Simulation summary

Formula; Symmetry; Case; Method; Remark; net magnetization [μ_B/atom]
Mo3PbO8; Immm; -; HSE06 hybrid DFT; -; 0.33
strontium iron osmium oxide SrFeOsO₆; P312, no. 149; -; HSEsol; doubtful; 0.00
VSnPtS6; Cm; sheet, 2 layers; HSE06+D3(BJ); -; 0.11
HfZr2Co3; P-3m1; (10-10) surface, 7.7 Å film; HISS; doubtful; 0.41
strontium lanthanum cobalt hydride SrLaCoH₆; F4̄3m, no. 216; -; DFT-LDA; -; 0.00
sodium magnesium copper fluoride NaMgCuF₆; P312, no. 149; -; HISS; -; 0.22
lanthanum cobalt antimonide LaCoSb₂; P4/nmm, no. 129; -; PBEsol+SOC; -; 0.23
FeAl intermetallic; Imma, no. 74; -; r²SCAN+rVV10; -; 1.09